- Hf₄CuP in P4/mcc: r²SCAN+rVV10 ρ_calc 12.52 g/cc, energy relative to competing phases 53 meV atom⁻¹, cohesive energy (E_coh) 6.33 eV per atom, DOS(EF) 0.77 per eV per atom
- RaNi2Ge in P63/mmc: r2SCAN formation energy per atom -0.28 eV per atom
- NaRh₂Si₂ in I4/mmm: r2SCAN calculated bandgap 0.00 eV
- Rb₃PdH₃ in P4/mmm: DD-r²SCANH with spin-orbit coupling minimum direct energy gap less the fundamental gap with the dielectric-dependent hybrid DD-r²SCANH 0.26 eV
- SbAsO₄ in P2₁/m: r²SCAN+rVV10 calculated bandgap 3.86 eV
- AgIO₃ in Pbca, orbitals: Ag I O: r²SCAN+D4 monolayer VBM O(p) fraction 47 %, proportion of silver s states at the bottom of the conduction band of a free-standing single layer 29 %, Ag d character at the conduction band minimum of the free-standing monolayer 5 %, proportion of iodine s states at the bottom of the conduction band of a free-standing single layer 0.0 %, I p contribution to the monolayer conduction band minimum 29 %, proportion of oxygen s states at the bottom of the conduction band of a free-standing single layer 14 %
- LiCd₂AsI₂ in I4̄m2: perturbation theory for the dielectric response (r²SCAN) optical dielectric constant entering the Fröhlich polaron model 5.48
- PbGeS2 in R-3m: r2SCAN ρ_calc 6.19 g/cc, energy relative to competing phases 147 meV atom⁻¹, cohesive energy (E_coh) 3.52 eV per atom